PET-OMAD-S+D3(BJ) (machine-learned potential) gives a free-standing 2D crystal of trigonal MoSSe (P-3m1, trigonal) (1 layer) an energy of cleavage of 0.9 J/m2.

MS2 gives La substituting for Ca in CaLi2 (I41/amd) (1 in 8) an electronic density of states near the Fermi level (within about 0.4 eV) of 0.751 states/eV per atom.

DFT-PBEsol predicts that delta-WN(11-20) surface (10.0 Å film) has a WF of 4.5 eV. In experiments on WN (phase not stated), the work function is 5 eV (capacitor top electrode material).

DFT-PBE predicts that tetragonal CaMgWMoO8 (I-4, tetragonal) (remark: doubtful: the cell and its end members may not have kept one structure) has an energy relative to the composition-weighted average of Ca2WMoO8 and Mg2WMoO8 in their C2 forms of 45.30 meV/atom.

DFT (LDA) gives hexagonal Ba2Ag2CS (P-6m2, hexagonal) an electronic density of states near the Fermi level (within about 0.2 eV) of 0.121 states/eV per atom.

DFT-PBEsol predicts that hexagonal EuAgAs (P6_3/mmc, hexagonal) has a highest spin moment of any atom of 6.998 Bohr magnetons.

PBE+D3(BJ) gives a free-standing 2D crystal of monoclinic Hf2TiS6 (C2/m, monoclinic) (1 layer) an EA of 5.6 eV.

DFT (LDA) predicts that Bi substituting for Ge in GeSb2STe3 (R3m) (1 in 4) has a calculated largest gap near E_F of 0.227 eV and a calculated occupied-unoccupied gap of 0.000 eV.

DFT-PBEsol predicts that monoclinic Na3LiS6 (Cm, monoclinic) (remark: doubtful) has a direction-averaged hole mass m_h (harmonic mean) of 1.569 mₑ.

DFT-PBE predicts that In2Ga2AsP3 (Pm) has an energy relative to the composition-weighted average of InGaP2 and InGaAs2 in their Pmc21 forms of 1.325 meV/atom.

DFT-PBE gives the point defect C_i[0] in trigonal TiHfNbC3 (P3m1, trigonal) (24-atom cell, from the pure elements) (remark: doubtful: it includes the strain energy of another functional's geometry) an energy of formation of 4.8 eV.

r²SCAN+D3(BJ) predicts that a free-standing 2D crystal of triclinic NbS2Br2 (P-1, triclinic) (1 layer) has an ionization energy of 5.9 eV.

DFT-PBEsol predicts that monoclinic Ta2NbWO6 (Cm, monoclinic) has a mean Nb–neighbor distance (6 nearest neighbors) of 2.147 Å and a mean W–neighbor distance (6 nearest neighbors) of 2.134 Å.

DFT-PBEsol gives C-type La2O3 a ΔH_f of -3.5 eV atom⁻¹. As measured, La2O3 (A-type hexagonal, P-3m1) has a formation enthalpy of -1793.7 kJ/mol.

DFT-PBEsol predicts that hexagonal GaVC2(11-20) surface (P6_3mc, hexagonal) (4.9 Å film) has a WF of 4.2 eV.

vdW-DF-cx gives monoclinic Ga3SeS2 (C2/m, monoclinic) (remark: doubtful: it includes the strain energy of another functional's geometry) a ΔH_f of -0.7 eV atom⁻¹.

PW91 predicts that antifluorite Mg2Ge(111) surface (Fm-3m, cubic) (14.8 Å film) has an ionization energy of 3.3 eV.

DFT-PBEsol predicts that orthorhombic TiTaO4(010) surface (Cmmm, orthorhombic) (10.1 Å film) has an E_surf of 0.6 J/m2.

DFT-r2SCAN predicts that the point defect Zn_Ga in orthorhombic Ga2AlAs3 (Imm2, orthorhombic) (1 in 10) (remark: doubtful: it includes the strain energy of another functional's geometry) has a substitution energy E_sub of 0.9 eV.

LAK gives the (11-20) surface of CaMgTe2 (P3m1) (11.8 Å film) a calculated VBM–CBM gap of 3.0 eV.

DFT (LDA) predicts that a free-standing 2D crystal of monoclinic Sb6STe8 (C2/m, monoclinic) (1 layer) has an EA of 4.3 eV.

DFT-PBEsol predicts that rhombohedral FeMnSSe(11-20) surface (R3m, rhombohedral) (3.5 Å film) has a highest spin moment of any atom of 3.172 Bohr magnetons.

PET-MAD-S 1.6 (machine-learned potential) gives the point defect Te_S in trigonal CdZnSSe (P3m1, trigonal) (1 in 9) a substitution energy E_sub of 0.5 eV.

rev-vdW-DF2 gives orthorhombic Pd2GeSi(100) surface (Pmn2_1, orthorhombic) (5.2 Å film) a WF of 4.8 eV.

DFT-PBE predicts that the (100) surface of Au3Bi (Pmmn) (4.6 Å film) has an E_surf of 0.7 J/m2.

DFT-PBE predicts that orthorhombic Mn2GaAl (Pmmm, orthorhombic) (remark: without LO-TO splitting) has an ω_max(Γ) of 318 1/cm.

HSE06@PBE predicts that a free-standing 2D crystal of monoclinic Bi2Sb2Se3Te3 (Cm, monoclinic) (1 layer) (remark: doubtful) has an EA of 4.6 eV.

PET-MAD-S 1.6 (machine-learned potential) gives orthorhombic TaNbN2(100) surface (Imm2, orthorhombic) (7.3 Å film) an E_surf of 3.4 J/m2.

PBE0@PBE predicts that HfSnO4 (P21/m) has a calculated lowest direct band-gap energy E_dir of 5.009 eV.

DFT (LDA) predicts that the (010) surface of monoclinic Ga2S3 (Cc) (12.6 Å film) has an ionization energy of 6.6 eV.

DFT (LDA) gives hexagonal ZrTiGe2(11-20) surface (P-6m2, hexagonal) (4.0 Å film) a WF of 4.3 eV.

DFT (LDA) gives tetragonal Hf2Si(100) surface (I4/mcm, tetragonal) (12.9 Å film) a calculated VBM–CBM gap of 0.0 eV.